Calculated properties

According to r2SCAN on HSE06 geometries, Re on Al's site in wurtzite AlN (P63mc) (charge +3, spin 1/2, about Cs symmetry, nucleus: Al with 4 N at 1.84 to 1.98 Å, 3.22 Å from the atom with the most spin, mean of 2 alike) (remark: the isotropic part lacks core polarization) has an isotropic hyperfine parameter a for ²⁷Al of 20.7 MHz and a b(²⁷Al) = (A$_{∥}$ − A$_{iso}$)/2 of 2.52 MHz.
According to HSE06, Ga on Al's site next to Y on Al's site in alpha-Al2O3 (R-3c) (charge -1, spin 1/2, about C1 symmetry, nucleus: Al with 6 O at 1.70 to 2.05 Å, 3.82 Å from the atom with the most spin) (remark: this charge is never the stable one; the isotropic part lacks core polarization) has an isotropic hyperfine parameter a for ²⁷Al of 25.2 MHz and a b(²⁷Al) = (A$_{∥}$ − A$_{iso}$)/2 of 1.41 MHz.